DFT results

## Mg₂Si (space group Fm3̄m, No. 225), Ir_Mg defect, 1/32 substitution
DFT-HSE06 results
remark: doubtful: a missing or small moment may come from starting with too little spin, or none
substitution energy: 1.46 eV

## Bi2Sb4SeTe8 (space group P3m1), neutral Bi vacancy (site 1 of 2), 45-atom cell
HSE06+D3(BJ) results
theoretical gap between filled and empty levels: 0.000 eV

## Co2Ni2InSb (space group P-6m2)
DFT-HSE06 results
remark: not the ground state; doubtful: it includes the strain energy of another functional's geometry
formation energy: -0.13 eV/atom

## CaYZn₄ (space group Immm, No. 71), (100) surface plane, 4.4 Å thick
DFT-r2SCAN results
surface energy: 1.03 J/m2

## Sc₃Rh₂Al (space group P4/mmm, No. 123), (110) surface plane, 4.6 Å thick
DFT-PBEsol results
surface energy: 1.54 J/m2

## Ba₄SrAu (space group P2₁/m, No. 11), Ga_Au defect, 1/4 substitution
DFT-r2SCAN results
remark: doubtful: the cells may be in different spin or electronic states, so their differences needn't come from the stated change
change in volume per atom: 0.236 %

## BaW₄O₁₂ (space group Im3̄m, No. 229), Mo_W defect, 1/8 substitution
r2SCAN+SOC results
substitution energy: 0.74 eV

## CdHgTe2 (space group I-42d), Au substituting for Cd, 1 in 8
PBEsol0 results
remark: doubtful
net spin moment of the cell: 3 μB

## Ti₄TaFe₅ (space group P4/mmm, No. 123)
EAM (force field) results
shear modulus (Hill average): 55.01 GPa
Young's modulus (Hill average): 146.7 GPa
elastic constant C11: 180.2 GPa
elastic constant C12: 130.7 GPa
elastic constant C13: 130.0 GPa
elastic constant C33: 179.3 GPa

## Ru₃PtGa₄ (space group R3̄m, No. 166), (101̄0) surface plane, 4.9 Å thick
DFT-PBEsol results
surface energy: 2.19 J/m2

## SnGeSeTe (space group P3m1, No. 156), Va_Te[0] defect (site 1 of 3), 48-atom cell, chemical potentials of the pure elements
DFT-HSE06 results
remark: doubtful: it includes the strain energy of another functional's geometry
formation energy: 2.26 eV

## GeSb₄S₇ (space group P3̄m1, No. 164), Va_S[0] defect (site 1 of 4), 36-atom cell, chemical potentials of the pure elements
PET-OMat-S (machine-learned potential) results
remark: doubtful: it includes the strain energy of another functional's geometry
formation energy: 1.11 eV

## ScAlN2 (space group Pm), P substituting for N (site 3 of 6), 1 in 12
DFT-HSE06 results
remark: doubtful: it includes the strain energy of another functional's geometry
substitution energy: 4.36 eV

## Ta₃V₃FeIr (space group R3, No. 146)
DFT-HSE06 results
volume: 14.6 Å³/atom

## AuAg₂SiSe₄ (space group I4̄2m, No. 121)
PET-MAD-S 1.6 (machine-learned potential) results
elastic constant C44: 15.60 GPa
Poisson's ratio (Hill average): 0.401
longitudinal speed of sound in a polycrystal: 3.298 km/s
transverse speed of sound in a polycrystal: 1.339 km/s
elastic Debye temperature: 154.7 K

## Ti₃Al (space group P6₃/mmc, No. 194), (101̄1) surface plane, 16.8 Å thick
r2SCAN+D3(BJ)-ATM results
work function: 3.99 eV

## Sc2O2ClBr (space group Pmm2), sheet, 2 layers
GW (G₀W₀@r2SCAN) results
theoretical smallest direct gap: 6.763 eV

## Cs₄PtO₄ (space group C2/m, No. 12), (010) surface plane, 9.9 Å thick
DFT (LDA) results
work function: 3.34 eV

## Ba₂CdAsBi (space group Cmc2₁, No. 36), (110) surface plane, 9.1 Å thick
DFT-PBEsol results
surface energy: 0.65 J/m2

## kagome-staircase Ni₃V₂O₈, Ir_V defect, 1/4 substitution
TM results
remark: doubtful: it includes the strain energy of another functional's geometry
substitution energy: 7.87 eV

## Y₂Ni₂Sn (space group Immm, No. 71), (010) surface plane, 8.3 Å thick
v2-sregTM results
density of states within about 0.2 eV of the Fermi level: 0.846 states/eV per atom

## Ti₂TaMo₃ (space group P3m1, No. 156)
SevenNet-l3i5 (machine-learned potential) results
remark: without LO-TO splitting
highest zone-center phonon: 247 cm-1

## BaMnWO₆ (space group P312, No. 149)
DFT-HSE06 results
theoretical widest gap near the Fermi level: 3.727 eV
theoretical gap between filled and empty levels: 3.727 eV
largest spin moment on one atom: 2.766 μB

## Ti2TaBi (space group P4/mmm), (110) surface, 9.8 Å film
HISS results
density of states within about 0.2 eV of the Fermi level: 0.428 states/eV per atom